formula & space group & functional & ion-clamped dielectric constant from the HSE06 hybrid functional \\
\hline
CaLuO(BO$_3$) & P2$_1$/m & HSE06, on the structure from r2SCAN & 3.03 \\